Simulation summary

## BaMg2LaCo in P4/mmm, neutral La-on-Mg antisite, 30-atom cell, from the pure elements
DFT-HSE06 results
remark: doubtful: it includes the strain energy of another functional's geometry
formation energy: 0.68 eV

## Ti5FeN6 in C2/m, monoclinic, neutral V_N center (site 2 of 2), 36-atom cell, from the pure elements
DFT-PBEsol results
remark: not the ground state
formation energy: 2.20 eV

## Mg2HgZnS4 in P3m1, neutral F interstitial, 32-atom cell, from the pure elements
vdW-DF2 results
remark: doubtful: it includes the strain energy of another functional's geometry
formation energy: -2.52 eV

## SmBi2O4Br in P4/mmm, tetragonal, neutral V_Bi center, 32-atom cell, from the pure elements
PET-OMat-S (machine-learned potential) results
formation energy: 6.61 eV

## TiSnS2Se2 in P-3m1, trigonal, neutral V_Se center, 54-atom cell, from the pure elements
r2SCAN+D3(BJ) results
formation energy: 1.50 eV

## Ba3Ru4Ga4 in I-42m, tetragonal, neutral O_i center, 33-atom cell, from the pure elements
DFT-PBEsol results
formation energy: -2.62 eV

## W2MoVSe8 in Pmm2, orthorhombic, neutral v_W center (site 1 of 2), 24-atom cell, from the pure elements
rVV10 results
formation energy: 4.04 eV

## BaMgCu in P4/nmm, tetragonal, neutral V_Mg center, 24-atom cell, from the pure elements
DFT-r2SCAN results
formation energy: 1.15 eV

## RbPS3 in Immm, neutral S-on-P antisite, 40-atom cell, from the pure elements
DFT-PBEsol results
formation energy: 2.59 eV

## SrZrPd2 in P4/mmm, tetragonal, neutral V_Pd center, 32-atom cell, from the pure elements
DFT-HSE06 results
remark: doubtful: it includes the strain energy of another functional's geometry
formation energy: 2.30 eV

## PbGe2Br6 in R-3m, neutral Ge interstitial, 36-atom cell, from the pure elements
vdW-DF-C09 results
remark: doubtful: it includes the strain energy of another functional's geometry
formation energy: 2.30 eV

## Mg2CdZn5O8 in P3m1, trigonal, neutral V_Zn center (site 2 of 5), 64-atom cell, from the pure elements
DFT-PBEsol results
formation energy: 5.70 eV

## Ni3Au3InSn5 in P3m1, trigonal, neutral V_Au center (site 1 of 3), 36-atom cell, from the pure elements
mBEEF results
remark: doubtful: it includes the strain energy of another functional's geometry
formation energy: 1.57 eV

## KAlS2 in C2, neutral K vacancy, 32-atom cell, from the pure elements
DFT-r2SCAN results
formation energy: 4.11 eV

## TiMoCo6 in Pmm2, neutral Mo-on-Ti antisite, 32-atom cell, from the pure elements
MACE-MPA-0 (machine-learned potential) results
formation energy: 0.75 eV

## ZrCuSiP in P4/nmm, tetragonal, neutral V_Si center, 32-atom cell, from the pure elements
DFT (LDA) results
remark: doubtful: it includes the strain energy of another functional's geometry
formation energy: 2.24 eV